Calculated properties

Formula	Symmetry	Functional	Result
RbAuF6	R-3m	DFT (r2SCAN)	effective hole mass parallel to the ab plane 4.5 m0; m*_h,∥c 10 m0
NiCaGe3	Cmmm	DFT (r2SCAN)	perceptual lightness L* 73; redness (a*) 0.00; b* value -2; chroma C* 2
Cu2CdGeTeSe3	Cm	r2SCAN+rVV10	barycentre of the filled part of the Se 4p band referenced to the valence band edge E_v -3.78 eV
Sn2Cu2Th	P4/nmm	DFT (r2SCAN)	DOS at E_F with SOC 0.22 per eV per atom
In3Te4	R-3m	r2SCAN+rVV10	plasma frequency 3.21 eV; root mean square (RMS) electron velocity on the Fermi surface 8.26 ×10⁵ m/s; ρλ 40.4 ×10⁻¹⁶ Ω m²; ω_p,min 1.62 eV; maximum plasma frequency 3.76 eV; ρλ along the most favorable axis 30.1 ×10⁻¹⁶ Ω m²
Y2MgMnO6	C2/m	r2SCAN+U	formation energy per atom -3.18 eV/atom
RaLi3Sb2	C2/m	r2SCAN+rVV10	E_above_hull 17 meV atom⁻¹; cohesive energy E_c 2.89 eV/atom; density 5.10 g/cc; formation energy with SOC -0.874 eV/atom
TaFe2Ru	P4mm	DFT (r2SCAN)	μ_0M_s 1.04 T; degree of spin polarisation at the Fermi energy 0.0 %
MgSc2P2	P4/mbm	DFT (r2SCAN)	Mg quadrupolar coupling constant C_Q (absolute value) 3.88 MHz; highest zero-field quadrupole resonance frequency of the Mg nuclei 1.17 MHz; phosphorus electric field gradient (V_zz) 2.29 ×10²¹ V/m²; electric field gradient asymmetry η at the phosphorus nucleus 0.18
VSr3N3	Cmcm	DFT (r2SCAN)	E_above_hull 65 meV atom⁻¹; cohesive energy E_c 4.58 eV/atom; density 4.52 g/cc
NpCaNa2Br8	P2/m	r2SCAN+rVV10	volume per atom 32.1 Å3/atom
In8CuSc2	P4/mmm	DFT (r2SCAN)	3d-projected local density of states at the Fermi level per eV per scandium atom 0.69; 3d-projected local density of states at the Fermi level per eV per copper atom 0.10; 5s-projected local density of states at the Fermi level per eV per indium atom 0.093; 5p-projected local density of states at the Fermi level per eV per indium atom 0.23
BiBa5P2	I4/mcm	r2SCAN+rVV10	calculated energy gap 0.00 eV
Pd2Bi2O7	Fd-3m	DFT (r2SCAN)	electron DOS mass m_de 9.4 m0; effective density of states at the conduction band edge at room temperature 7.3e+20 cm⁻³; energy offset of the second conduction band from the first 0.00 eV; effective mass of a hole (m*_h) 3.2 m0; density-of-states mass m_d* for holes 6.5 m0; effective valence band density of states (300 K) 4.2e+20 cm⁻³
Rb2TeSe4	C2/m	r2SCAN+rVV10	volume per atom 31.9 Å3/atom
CrCuKSe3	P2_1/m	DFT (r2SCAN)	potassium electric field gradient (V_zz) -1.25 ×10²¹ V/m²; electric field gradient asymmetry η at the potassium nucleus 0.55; K quadrupolar coupling constant C_Q (absolute value) 1.83 MHz; highest zero-field quadrupole resonance frequency of the K nuclei 0.959 MHz; copper electric field gradient (V_zz) 3.65 ×10²¹ V/m²; electric field gradient asymmetry η at the copper nucleus 0.74